Computed values

With RPBE ΔSCF on r2SCAN+rVV10 geometries, we obtain for an F atom (in F4S; bonded to S, and to Co of the surface) of reacted SF6 (split into F4S (on Co) and 2 × F (on Co)) on clean Co(0001) surface (surface coverage 1.19 nm⁻²) (remark: its lab check passed, but had no case like this; other products may be lower) a F 1s core-level binding energy relative to EF (calibrated against one experimental peak) of 684.48 eV. Calculations on substitutional Gd on the Zr site in zircon (ZrSiO4) with HSE yield a minimum Gd–O interatomic distance in charge state +1 of 2.16 Å, a displacement of Gd from the lattice site in charge state +1 of 0.21 Å, a minimum Gd–O interatomic distance in charge state -1 of 2.25 Å and a displacement of Gd from the lattice site in charge state -1 of 0.00 Å. Calculations on the gas-phase reaction GeMe3(NHiPr) → GeHMe3 + HN=CMe2 with PBE0-D3(BJ) (remark: not checked against measurements) yield a single-step barrier height in enthalpy at 298 K of 283.9 kJ/mol and a ΔS‡ (298 K, 1 bar), one step of -13 J/(mol K). Calculations on H at an interstitial site neighboring H at an interstitial site in monoclinic HfO2 (P2_1/c) (spin magnetic moments of 1 and 0 μB in charge states -1 and -2, respectively, metastable in charge state -1) with r²SCAN (remark: one charge is never the lowest (negative U); it has rearranged away from the named sites; the pair isn't bound at some charges; other motions may carry the capture; the carrier moves to other atoms on the way, and a lower barrier may exist; the host also self-traps holes; such barriers missed their lab check, and real ones can be far lower) yield a nonradiative hole capture barrier in the Marcus approximation, charge state -2 before capture of 0.04 eV. Calculations on an O vacancy near the interface of amorphous Al2O3 on amorphous InGaZn4O7 (5.0 Å into the amorphous InGaZn4O7 from interface 1, at a site bonded to 1 Ga + 3 Zn) with r²SCAN (remark: one site in one model; one charge is only metastable; the glass itself may hold the carrier; includes a wider rearrangement of the stack; a lower structure may be missing; the same calculation in HSE06 missed its lab check) yield a (+2/+1) charge transition level above the VBM of amorphous InGaZn4O7 of 1.44 eV. Calculations on MoCl5 adsorbed on a full inhibitor layer of acetic acid (bound by AcOH + OH* → C2H3O2* + H2O; 3.4 per nm²) on amorphous SiO2 surface with an OH density of 4.1 nm⁻² (1.45 nm² surface unit cell, gas-phase pressure of 10 Pa) with transition-state theory on HSE06-D3(BJ)//r2SCAN+rVV10 (remark: not checked against measurements; one patch of a glass that a learned potential made; the slab has a lower form; with estimated vibrations) yield a lg θeq for molecular adsorption at 400 °C, with no reactions considered of -5.2. Calculations on an O atom (bonded to 1 Ga and 2 Zn; to 1 In, 1 Ga and 2 Zn without the defect; 3.18 Å from the defect) at an O vacancy (charge +2; the missing O was bonded to 2 In and 2 Zn; nearest metals In at 2.4 Å, Zn at 2.4 Å, Zn at 2.5 Å, In at 2.7 Å and Ga at 3.4 Å) in low-density a-InGaZnO4 model with ρ = 5.24 g·cm⁻³ with LAK on r2SCAN geometries (remark: such values missed their lab check; a learned potential made the glass) yield a ¹⁷O QCC (C_Q) of 4.22 MHz. With RPBE//rev-vdW-DF2, we obtain for an adlayer of NH3 on Si/Ti-terminated Ti5Si3(0001) (1.44 nm² cell) (remark: not checked against measurements; a forced packing, past saturation; its magnetic state may differ from rev-vdW-DF2's; the program warned about an electronic state) a ΔE_ads per adsorbate (mean, 6.9 nm^-2, negative = exothermic) of -0.28 eV. Calculations on a surface Ge atom (bonded to 3 Ge, and to O of the adsorbate; 0.7 Å below the adsorbate-free surface's top heavy atom) beside intact adsorbed EtOH on Ge(100)-p(2×2) (clean, buckled dimers) (surface coverage 0.78 nm⁻²) with r2SCAN on r2SCAN+rVV10 geometries yield an initial-state Bader charge of Ge (no core hole) of 0.26 e and a Q_Bader of Ge (final state, incl. core-hole charge) of 0.07 e. Calculations on layered hexagonal AlN doped with 25 cat% B, held flat (stress-free, Al36B12N48 SQS supercell, one configuration) with r2SCAN+rVV10 (remark: not checked against measurements) yield an a-axis lattice constant of 3.044 Å and a c lattice parameter of 4.675 Å. With r2SCAN + T-matrix and Boltzmann transport, we obtain for substitutional Ca on the Si site in zinc blende SiC (q = -1, 1 unpaired spin, defect density 1e20 cm⁻³, without phonon-carrier scattering) (remark: this method missed its lab check on dopants that give free carriers; the defect's scattering is probably a little low; leaves out scattering by the defect's spin or reorientation) an average phonon-defect relaxation rate 1/τ at 2 THz, force-constant change only of 0.49 ns⁻¹, an average phonon-defect relaxation rate 1/τ at 3 THz, force-constant change only of 3.2 ns⁻¹, an average phonon-defect relaxation rate 1/τ at 4 THz, force-constant change only of 20 ns⁻¹, an average phonon-defect relaxation rate 1/τ at 6 THz, force-constant change only of 290 ns⁻¹, an average phonon-defect relaxation rate 1/τ at 8 THz, force-constant change only of 130 ns⁻¹ and an average phonon-defect relaxation rate 1/τ at 12 THz, force-constant change only of 63 ns⁻¹. Calculations on yttrium- and fluorine-doped tetragonal HfO2 (space group P42/nmc) with Y on 12.5% of the cation sites and F on 6.25% of the anion sites (stress-free, Hf28Y4O60F4 SQS supercell, one configuration) with HSE (remark: not checked against measurements; the tetragonal cell is distorted, and is tetragonal only on average) yield an orientationally averaged ε∞ of 4.22. Calculations on the surface reaction CH2CH(CH2)O_ads → CH2CH(CH)O_ads + H_ads on single-crystal Ir(211) with rev-vdW-DF2 yield a stretched C-H bond length in the TS geometry (bond breaking) of 1.45 Å, an imaginary frequency of the transition state (magnitude, rigid slab) of 562 cm⁻¹, a Q_ads^TS (Bader, net) of -0.65 e and a change in forward activation energy on including zero-point energy of -0.13 eV. Calculations on Br atom transfer from adsorbed SiBr4 to the Si-terminated Mo3Si(110) surface, leaving SiBr3* with harmonic transition-state theory on rev-vdW-DF2 (remark: this method missed its lab check on barriers; DFT didn't follow the whole path) yield a base-10 logarithm of the forward reaction rate constant in s⁻¹ at 200 °C of 11.7, a base-10 logarithm of the forward reaction rate constant in s⁻¹ at 300 °C of 11.9, a base-10 logarithm of the forward reaction rate constant in s⁻¹ at 400 °C of 12.0, a log10 of the reverse rate constant in s⁻¹ at 300 °C, per site at unit coverages of -2.7 and a log10 of the reaction probability per gas-surface collision at 300 °C of -0.1. Calculations on H atom transfer from adsorbed CH2CNH to the Si-terminated CoSi2(111) surface, leaving CH2CN* with r2SCAN+rVV10//rev-vdW-DF2 (remark: the same calculation in rev-vdW-DF2 missed its lab check) yield a transition-state energy relative to the adsorbed reactant of 1.68 eV and an ETS − E(gas-phase reactant) of -0.90 eV. With ωB97X-D3(BJ), we obtain for the gas-phase reaction Si(CH3)3(OCH3) + cyclo[OSiH2OSiH2] → Si(CH3)3(OSiH2OSiH2OCH3) (second reactant: a molecular model of a siloxane ring of two Si; surface modeled: silica) a reaction entropy change ΔS at 298 K and a pressure of 1 bar of -145.1 J/(mol K) and a ZPE contribution to the enthalpy of reaction of 5.5 kJ/mol. Calculations on a C atom (in C2H5; bonded to 2 H and C, and to 2 Ru of the surface) of the adsorbed product of the step ZnEt2 → ZnEt* + Et* on O(2×2)/Ru(0001) surface with hcp-site O at 1/4 ML coverage (surface coverage 0.99 nm⁻²) with RPBE ΔSCF on r2SCAN+rVV10 geometries (remark: its lab check passed, but had no case like this; the product may have lower forms) yield a C 1s core-level binding energy relative to EF (calibrated against one experimental peak) of 283.86 eV. Calculations on a neutral As atom on Si's site in hydrogen-passivated silicon (001) 2×1 surface at +1.5% strain parallel to the surface (2.44 nm² surface cell) with HSE06-D3(BJ)//r2SCAN+rVV10 (remark: r2SCAN+rVV10 missed its lab check; its electronic state is in doubt) yield a ΔE_seg (L9 → L6), <0 favourable of -0.01 eV and a segregation energy from the ninth atomic layer to the top atomic layer, with that site's H gone to the gas as ½ H2 (negative if favourable) of -0.77 eV. With TASK, we obtain for O-vacancy defect near the interface of an amorphous HfO2 film on amorphous InGaZnO4 (a-InGaZnO4 side of interface 1, d = 6.3 Å) (remark: one site in one model; the glass itself may hold the carrier; a nearby site is lower; a lower state of another sort isn't counted; includes a wider rearrangement of the stack; a lower structure may be missing; the same calculation in HSE06 missed its lab check) a (+2/0) charge transition level above the VBM of amorphous InGaZnO4 of 1.58 eV. Calculations on gaseous AsO (name: arsenic monoxide) with binary-encounter-Bethe (BEB) theory on Hartree-Fock orbitals with an ωB97M-V threshold (remark: not checked against measurements) yield a total ionisation cross section σ_ion for 70 eV electrons of 4.80 Å², a total ionisation cross section σ_ion for 100 eV electrons of 4.64 Å², a total ionisation cross section σ_ion for 200 eV electrons of 3.67 Å², a total ionisation cross section σ_ion for 500 eV electrons of 2.16 Å² and a total ionisation cross section σ_ion for 1000 eV electrons of 1.31 Å². Calculations on a shorted capacitor of polar (Pca21) Hf0.5Zr0.5O2 (001) between W(110) electrodes (8 cation planes thick, ordered alloy, bcc W strained to fit the film, abrupt single-domain model, polarization counted from cubic fluorite, with Nb in place of all the outermost cations and 1/2 O added for each outermost cation at its top interface, polarized away from the top interface, planes counted from the interface that the polarization points away from) with r2SCAN+rVV10 (remark: not checked against measurements) yield an avg. cation Bader charge, cation plane no. 1 of 2.40 e, an avg. cation Bader charge, cation plane no. 2 of 2.67 e, an avg. cation Bader charge, cation plane no. 3 of 2.67 e, an avg. cation Bader charge, cation plane no. 4 of 2.67 e, an avg. cation Bader charge, cation plane no. 5 of 2.67 e and an avg. cation Bader charge, cation plane no. 6 of 2.67 e. With HSE06 at r2SCAN's lattice, we obtain for H at an interstitial site neighboring substitutional Hf on the Zr site in monoclinic ZrO2 (charge +1, C1 symmetry, local vibrational mode: the highest of 2, mainly a stretch of O-H) a harmonic frequency of 3573 cm⁻¹. With r2SCAN-D4/SMD//B3LYP-D4, we obtain for HF-mediated hydrolytic cleavage of the Si–Si bond of the silicon model cluster Si(SiH3)2(OH)-SiH3 in water (1 M etchant, 3 more waters treated explicitly, associative channel) (remark: this method missed its lab check) a Gibbs free energy of association of the separated reactants into the reactant complex at 25 °C of 15.9 kJ/mol, a Gibbs free energy of the first transition state (Si-O bond formation and H transfer) relative to the separated reactants at 25 °C of 99.7 kJ/mol, a ΔG(separated reactants → intermediate adduct) at 25 °C of 85.0 kJ/mol, a Gibbs free energy change from the separate reactants to transition state 2 (Si–Si bond rupture with 2 H transfers) at 25 °C of 122.5 kJ/mol and a Gibbs energy ΔG of the post-reactive complex relative to the reactants at infinite separation (25 °C) of -53.0 kJ/mol. Calculations on the reaction Co(acac)* → Co* + acac* on Co/Si-terminated CoSi(100) (acac: acetylacetonate) with harmonic transition-state theory on rev-vdW-DF2 (remark: this method missed its lab check on barriers; the saddle has no imaginary mode on a rigid slab; the barrier may be too low, as DFT didn't follow the whole path; a much lower path may exist) yield a base-10 logarithm of the forward reaction rate constant in s⁻¹ at 200 °C of -2.0, a base-10 logarithm of the forward reaction rate constant in s⁻¹ at 300 °C of 0.9, a base-10 logarithm of the forward reaction rate constant in s⁻¹ at 400 °C of 3.0 and a log10 of the reverse rate constant in s⁻¹ at 300 °C, per site at unit coverages of 5.0. With r2SCAN+rVV10, we obtain for the reaction Si-Si + HF → Si-F + H-Si of one molecule with one Si-Si bond in glassy SiO_x at x = 1.5 (Si44O66 structural model) (at one 2.33 Å bond picked as typical, with the attacked Si bonded to 1 O and 3 Si, and the leaving Si to 3 O and 1 Si at angles of 105°, 110° and 115° to the bond, at the transition state) (remark: the glass is a bond-switching model; other bonds change too) an imaginary frequency ωi of the unstable mode in an otherwise rigid glass of 927 cm⁻¹, an interatomic distance between the attacked and leaving silicon atoms of 2.62 Å, an internuclear distance r between the attacked silicon and the fluorine of the attacking molecule of 2.32 Å, a distance between the attacking molecule's fluorine and the transferring hydrogen of 1.29 Å and a Si···H distance (leaving atom to transferred atom) of 1.74 Å. With HSE, we obtain for O-vacancy defect near the interface of an amorphous SiO2 film on amorphous InGaZnO4 (layer: amorphous InGaZnO4, distance from interface 2: 3.1 Å, bonded atoms: 1 Ga + 1 In + 1 Zn) (remark: one site in one model; this method missed its lab check) an isotropic 115In hyperfine parameter at the most spin-polarized atom in charge state +1 of 3886.7 MHz. With HSE, we obtain for Ni at an interstitial site in AlN (remark: a lower state may be missing; a charge may not be stable; this method missed its lab check) a lowest stable defect charge state of -2 e. Calculations on the isolated neutral Ar–Ti diatomic system (lowest electronic state found, relative to the separated-atom limit) with scalar-relativistic PBE0 (remark: not checked against measurements) yield an interaction potential at an internuclear distance of 1.8 Å of 4.144 eV, an interaction potential at an internuclear distance of 2 Å of 1.969 eV, an interaction potential at an internuclear distance of 2.2 Å of 0.923 eV, an interaction potential at an internuclear distance of 2.4 Å of 0.467 eV, an interaction potential at an internuclear distance of 2.6 Å of 0.274 eV and an interaction potential at an internuclear distance of 2.8 Å of 0.189 eV. Calculations on the Cu_4 cluster on a 1T-PtSe2 monolayer (most stable structure located, not reacted with the substrate) with GGA-PBEsol (remark: the same calculation in r2SCAN+rVV10 missed its lab check) yield a −E_form per atom of the adsorbed cluster, relative to isolated adatoms (positive = stable) of 0.41 eV, an E_f/atom, referenced to the bulk metal of 1.51 eV, an Eb = (E_slab + n E_atom − E_cluster/slab)/n of 2.57 eV and an energy to split into supported clusters of 2 and 2 atoms of 1.08 eV. With r2SCAN+rVV10, we obtain for diethyl sulfide adsorbed on clean Cu(111) surface (0.88 nm² supercell) a ΔE_ads for the molecularly adsorbed state (negative = stable) of -1.26 eV. With r²SCAN, we obtain for an O atom (bonded to 4 In; 3.52 Å from the defect) at interstitial H (charge +1; as a hydroxyl; nearest metals In at 2.5 Å, In at 2.6 Å, In at 2.9 Å, In at 3.1 Å and In at 3.3 Å) in glassy In2O3 (remark: not checked against measurements; a learned potential made the glass; the structure isn't a minimum in HSE06; without the cell's charged background, about 0.2 eV higher per unit of positive charge; with the core hole its sign may differ) an initial-state ΔBE(O 1s) vs. the O mean in the defect-free film of 0.51 eV and an O 1s BE shift (initial state only, same atom, defective minus pristine) of 0.26 eV. Calculations on Li2IrIn (F-43m) with GGA-PBEsol (remark: not checked against measurements) yield a ρ₀λ product (constant mean free path approximation) of 11.3 ×10⁻¹⁶ Ω m².